tetragonal La3RhSe2(001) [I4/mmm], 8.9 Å slab; PBEsol; vacuum work function 2.8 eV
tetragonal AlH5K2 [P4/mmm], silicon substituting for aluminum, 1 in every 4 substituted; r2SCAN; calculated maximum gap around the Fermi energy 2.244 eV; calculated E_gap (HOMO-LUMO) 0.000 eV
γ′-Co3Ta, ruthenium substituting for tantalum, 1 in every 8 substituted; r2SCAN; unit cell dimension a 3.591 Å; average distance from the dopant site to its 12 nearest neighbors 2.485 Å; atomic volume change ΔΩ/Ω0 -0.794 %
CNAS (Al3Ca3NbO14Si2), lead substituting for aluminum, 1 in every 6 substituted; GW (G0W0 from r2SCAN); calculated E_gap (HOMO-LUMO) 1.966 eV
trigonal ordered In0.5Al0.5As [P3m1]; PBEsol+D3; calculated maximum gap around the Fermi energy 0.457 eV; calculated E_gap (HOMO-LUMO) 0.457 eV
hexagonal BaRuY3 [P6_3/mmc]; PET-OMAD-S (machine-learned potential); VRH shear modulus G 20.63 GPa; Hill-averaged Young's modulus 51.80 GPa; C11 70.89 GPa; C12 28.53 GPa; C13 11.94 GPa; C33 72.17 GPa
rhombohedral CaPS3 [R-3], two-dimensional structure, thickness of 4 layers; r2SCAN+D4; hole conductivity effective mass (directional harmonic mean) 2.170 m0
orthorhombic As2Ca2Cd [Cmc2_1], neutral vacancy on the arsenic sublattice (6-fold site), 30-atom host supercell, chemical potentials taken from the elemental phases; rev-vdW-DF2 (remark: doubtful: it includes the strain energy of another functional's geometry); energy of formation 2.3 eV
PdIn6 [P4/mmm], neutral In vacancy (site 2 of 3), 28-atom cell; PBEsol; DOS within ~0.4 eV of EF 0.468 states/eV per atom
InAl4P5 [I-4], (100) surface, 8.8 Å film; AM05; E_vac − E_VBM 5.4 eV
hexagonal B2CeCo3 [P6/mmm]; PBEsol; DOS within ~0.4 eV of EF 0.768 states/eV per atom
monoclinic CdNaO2Rb [C2/c]; PBEsol+D3(BJ) (remark: doubtful: it includes the strain energy of another functional's geometry); formation energy per atom -1.2 eV atom⁻¹